Computed values

N on O's site near the interface of amorphous HfO2 on amorphous InGa3Zn2O8, 0.1 Å into the amorphous InGa3Zn2O8 from interface 1, at a site bonded to 2 Hf + 1 In; r²SCAN (remark: one site in one model; one charge is only metastable; the glass itself may hold the carrier; includes a wider rearrangement of the stack; not converged with the cell's size; the same calculation in HSE06 missed its lab check); transition level above valence band of amorphous InGa3Zn2O8 (+3/+2) 2.02 eV; transition level above valence band of amorphous InGa3Zn2O8 (+2/-1) 2.05 eV